{"formula": "a-AgGeSbSe (atomic ratio Ag:Ge:Sb:Se = 15:15:20:50)", "xc": "r2SCAN+rVV10", "remark": "a learned potential made the glass; its conductivities tend to be high", "amorphous limit of thermal conductivity (Cahill–Pohl) at 300 K [W/m-K]": 0.33, "high-T Cahill-Watson-Pohl minimum thermal conductivity [W/m-K]": 0.34, "longitudinal sound speed cL [km s⁻¹]": 2.66, "shear wave speed [km s⁻¹]": 1.37}
{"formula": "a-Al26.9Si14.5O36.9N21.7", "xc": "r2SCAN+rVV10", "remark": "a learned potential made the glass", "amorphous limit of thermal conductivity (Cahill–Pohl) at 300 K [W/m-K]": 1.5, "high-T Cahill-Watson-Pohl minimum thermal conductivity [W/m-K]": 2.0, "longitudinal sound speed cL [km s⁻¹]": 8.40, "shear wave speed [km s⁻¹]": 4.73}